| crystal | space group | case | functional | remark | result |
|---|---|---|---|---|---|
| WMoGeSi$_{3}$ | #38 | -2.25% uniaxial strain along [010] | DFT-PBE | doubtful | electronic DOS in a window of about ±0.2 eV centered on the Fermi energy 0.120 states/eV per atom |
| Al$_{2}$NP | #164 | - | DFT-PBEsol | - | electronic DOS in a window of about ±0.2 eV centered on the Fermi energy 0.299 states/eV per atom; Fermi-surface average of v$_{F}$ 9.835 10⁵ m/s |
| delta′-NbN | #194 | +2.4% uniaxial strain along [0001], other dimensions held | DFT-PBE | - | electronic DOS in a window of about ±0.2 eV centered on the Fermi energy 0.196 states/eV per atom; Fermi-surface average of v$_{F}$ 4.249 10⁵ m/s; strain energy 11.47 meV atom⁻¹; uniaxial stress (+ tensile, − compressive) 13.88 GPa |
| Co2CuSn | F-43m | at 1.5 GPa | DFT (LDA) | - | electronic DOS in a window of about ±0.2 eV centered on the Fermi energy 1.522 states/eV per atom; Fermi-surface average of v$_{F}$ 2.138 10⁵ m/s; degree of spin polarisation around E$_{F}$ -71.01 %; max. atomic spin moment m$_{s}$ 1.303 μB |